First-principles data

r2SCAN run on a-InGaZnO4 model prepared by cooling at 3 K/ps, O atom (bonded to 3 In and 1 Ga; 2.53 Å from the defect) at an O vacancy holding one H (charge -1; as H on metal; the missing O was bonded to 2 In and 1 Zn; nearest metals In at 1.8 Å, In at 1.8 Å, Zn at 2.0 Å, Ga at 3.0 Å and Ga at 3.4 Å) (remark: such values missed their lab check; a learned potential made the glass; metals trap two of the electrons, and in HSE06 such forms are almost never as stable as charge +1) finished: C_Q(¹⁷O) = -3.15 MHz, quadrupolar asymmetry = 0.07